With rev-vdW-DF2, we obtain for P substituting for S beside an empty S site in the other S sublayer of an unsupported 2H-MoS2 monolayer (remark: not checked against measurements) a binding energy E_b for neutral pair from neutral constituents (positive if bound) of 0.14 eV. Calculations on N substituting for S beside an empty S site in the other S sublayer of an unsupported 2H-WS2 monolayer with rev-vdW-DF2 (remark: not checked against measurements) yield a binding energy E_b for neutral pair from neutral constituents (positive if bound) of 0.35 eV. Calculations on Cl on Se's site beside a vacancy of Se across the layer in free-standing monolayer 2H-WSe2 with HSE06 (remark: not checked against measurements) yield a binding energy E_b for neutral pair from neutral constituents (positive if bound) of 0.74 eV.